| Formula | System | Method | Remark | log10[r_uptake(bare Si)/r_uptake(dried SiO2)] at 400 °C (lower bound) | log10[r_uptake(bare Si)/r_uptake(dried SiO2)] at 500 °C (lower bound) | log10[r_uptake(bare Si)/r_uptake(dried SiO2)] at 600 °C (lower bound) | Upper bound on log₁₀[r_uptake(bare Si)/r_uptake(dried SiO2)] at T = 400 °C | Upper bound on log₁₀[r_uptake(bare Si)/r_uptake(dried SiO2)] at T = 500 °C | Upper bound on log₁₀[r_uptake(bare Si)/r_uptake(dried SiO2)] at T = 600 °C |
|---|---|---|---|---|---|---|---|---|---|
| bare Si(100), with buckled dimers (p(2×2)) versus dried amorphous SiO2, with strained, exposed Si and 1.4 free OH per nm² | initial uptake of PH3 with no inhibitor, partial pressure of the precursor: 10 Pa | transition-state theory on HSE06-D3(BJ)//r2SCAN+rVV10 (no better than guessing on published processes) | r2SCAN+rVV10 missed its lab check on sticking probabilities; first steps on ideal surfaces, not a film's selectivity; one patch of a glass that a learned potential made; the limits are for a further step that takes 1 s or no time; the slab has a lower form; this approach missed its lab check on selectivity; uptake on bare Si may be too low | 5.7 | 3.8 | 2.0 | 6.8 | 8.0 | 8.8 |